a 5-atom Ag cluster on bare RuAl(110) (lowest flat-lying form) was studied in DFT-PBEsol, where its r_min(Ag-Ag) within the cluster equals 2.83 Å, its shortest bond length to surface Al equals 2.59 Å, its overall charge state of the cluster from Bader charge analysis equals -0.95 e, its net spin magnetization of the cluster by Hirshfeld partitioning equals 0.0 μB and its adhesion energy relative to the free cluster frozen in its supported geometry (positive = bound) equals 8.45 eV.